NaAg3HfS4 (sodium silver hafnium sulfide) [P-43m, #215], (100) slab
functional: r2SCAN
remark: may be polar
surface energy σ: 0.71 J/m²

Ti6Ni16Si7 [Fm-3m], (100) surface, no spin
functional: r2SCAN
surface energy σ: 2.66 J/m²

ScAl7Ti8N16 [P-1], (301) surface
functional: r2SCAN
surface energy σ: 1.51 J/m²

Zr2SnO5 (zirconium tin oxide) [Pmmn, #59], (010) slab
functional: r2SCAN
surface energy σ: 0.36 J/m²

Ga4SnO7 [Pmn21], (101) surface
functional: r2SCAN
remark: may be polar
surface energy σ: 0.97 J/m²

SrPt2Zn4 intermetallic [P42/mnm, #136], (211) slab
functional: r2SCAN
surface energy σ: 1.04 J/m²

Rh2GaGe2 (rhodium gallium germanide) [P-3m1, #164], (10-10) slab
functional: r2SCAN
surface energy σ: 1.13 J/m²

Ag2HgGeSe2S2 [C2], (110) surface
functional: r2SCAN+rVV10
surface energy σ: 0.43 J/m²